DFT results

Calculations on the Sc_La defect (site 4 of 4) in Ba3La4O9 (barium lanthanum oxide) [R3] (1 in 8) with r²SCAN+SOC (remark: doubtful: it includes the strain energy of another functional's geometry) yield a substitutional energy of -0.9 eV.

Calculations on the Cl_O defect (4-fold site) in La4Zr3O12 (lanthanum zirconium oxide) [R-3] (1 in 24) with r2SCAN (remark: doubtful) yield a substitutional energy of 3.8 eV.

Calculations on Ga substituting for In in Ti2InN [R-3m] (1 in 7) with PET-OMat-S (machine-learned potential) yield a substitutional energy of -0.3 eV.

Calculations on Co substituting for Ni (9-fold site) in MgScNi [P31m] (1 in 9) with mBEEF (remark: doubtful: it includes the strain energy of another functional's geometry) yield a substitutional energy of 0.7 eV.

Calculations on the Se_Te defect (next to 4 Zn) in HgZn2S2Te [P3m1] (1 in 8) with mBEEF (remark: doubtful: it includes the strain energy of another functional's geometry) yield a substitutional energy of -0.6 eV.

With PBEsol, we obtain for the Te_B defect in VB2 (vanadium diboride) [P-3m1] (1 in 36) a substitutional energy of 11.5 eV.

With HSE06, we obtain for the Bi_Pb defect (site 4 of 4) in Pb4SnS3Se2 [Imm2] (1 in 12) a substitutional energy of 1.1 eV.

Calculations on the Ru_Ni defect in Ni3Si (trinickel silicide) [Pm-3m] (1 in 24) with r²SCAN+rVV10 yield a substitutional energy of 1.0 eV.

With r²SCAN+rVV10, we obtain for the Nb_Ga defect in hexagonal YGaO3 [P63cm] (1 in 6) (remark: doubtful: it includes the strain energy of another functional's geometry) a substitutional energy of 0.1 eV.

Calculations on the Ru_Zn defect in trirutile zinc tantalate (1 in 4) with PBEsol yield a substitutional energy of 2.5 eV.

With PBEsol, we obtain for the Cd_Pd defect (site 1 of 3) in Sr2Pd4InAs3 (strontium palladium indium arsenide) [C222] (1 in 12) a substitutional energy of 0.7 eV.

Calculations on Zr substituting for W (next to 2 Mo, 1 Nb and 5 W) in NbW4Mo [C2/m] (1 in 24) with HSE06 yield a substitutional energy of 0.5 eV.

Calculations on the Ga_Al defect in Ta-Ni-Al compound Ta4NiAl [P4/mcc] (1 in 4) with PET-OMAD-S (machine-learned potential) yield a substitutional energy of -0.4 eV.

Calculations on Ge substituting for As (site 7 of 7) in In5Ga2As7 [P1] (1 in 14) with N12 yield a substitutional energy of 1.2 eV.

With r2SCAN, we obtain for the Cu_Ni defect in Rh-Pt-Ni compound RhPt9Ni2 [P4/mmm] (1 in 8) a substitutional energy of -0.2 eV.

Calculations on the Al_Ge defect in ordered Mg2IrGe0.5Si0.5 [P-6m2] (1 in 4) with MACE-MPA-0 (machine-learned potential) yield a substitutional energy of -0.4 eV.

Calculations on the B_Ge defect in orthorhombic zinc germanium dinitride [Pna21] (1 in 8) with SCAN+rVV10 (remark: doubtful: it includes the strain energy of another functional's geometry) yield a substitutional energy of 1.0 eV.

Calculations on Cl substituting for O (site 6 of 8) in Hf2WTiO8 [Pm] (1 in 16) with HSE06 (remark: doubtful: it includes the strain energy of another functional's geometry) yield a substitutional energy of 3.4 eV.

With HSE06, we obtain for the Ge_W defect in sanmartinite (zinc tungsten oxide) (1 in 4) (remark: doubtful: it includes the strain energy of another functional's geometry) a substitutional energy of 6.2 eV.

With r2SCAN, we obtain for the Al_Ge defect in CuIrGeS4 [Imma] (1 in 4) a substitutional energy of -1.6 eV.

With PET-OMAD-S (machine-learned potential), we obtain for the Sn_Al defect in Pt-Ni-Al compound PtNi3Al4 [I4/mmm] (1 in 16) a substitutional energy of 1.6 eV.

Calculations on the Si_V defect in L12 VRh3 (1 in 8) with HSE06 yield a substitutional energy of -0.5 eV.

With r²SCAN+SOC, we obtain for the Al_Mg defect (12-fold site) in Sr-Mg-Zn compound SrMg6Zn4 [P-6m2] (1 in 18) (remark: doubtful: it includes the strain energy of another functional's geometry) a substitutional energy of 0.0 eV.

With r2SCAN, we obtain for the As_O defect (site 2 of 2) in Ag4TeO4S [P213] (1 in 16) a substitutional energy of 3.7 eV.

With LDA, we obtain for the Y_La defect in Mg-La-Ag compound Mg2LaAg [F-43m] (1 in 8) (remark: doubtful: it includes the strain energy of another functional's geometry) a substitutional energy of 0.0 eV.

Calculations on As substituting for Si in Ti2VSi2 [P4/mbm] (1 in 12) with LDA (remark: doubtful: it includes the strain energy of another functional's geometry) yield a substitutional energy of -0.2 eV.

Calculations on Pd substituting for Bi in Y2BiO2 [I4/mmm] (1 in 5) with PET-MAD-S 1.6 (machine-learned potential) yield a substitutional energy of 1.2 eV.

Calculations on the Mn_Cu defect in CuCdAlTe3 (copper cadmium aluminum telluride) [Cm] (1 in 6) with PBEsol (remark: doubtful) yield a substitutional energy of 1.1 eV.

With PET-OMat-S (machine-learned potential), we obtain for the As_P defect (next to 3 Mn and 6 Rh) in MnRhP (manganese rhodium phosphide) [P-62m] (1 in 9) a substitutional energy of 1.0 eV.

With MACE-MPA-0 (machine-learned potential), we obtain for the Ga_Pt defect in Li2PtH6 (lithium hexahydridoplatinate(IV)) [Fm-3m] (1 in 8) a substitutional energy of 3.8 eV.

Calculations on the Te_Se defect (site 1 of 3) in Bi3AsSe3 [P21/m] (1 in 12) with PET-OMAD-S (machine-learned potential) (remark: doubtful: the cells may differ in a second way, such as a distortion that only some of them made, so their differences needn't come from the stated change) yield a substitutional energy of 0.2 eV.

With r²SCAN+SOC, we obtain for the Si_Al defect in Pt-Zn-Al compound PtZn2Al [P63/mmc] (1 in 8) a substitutional energy of 0.5 eV.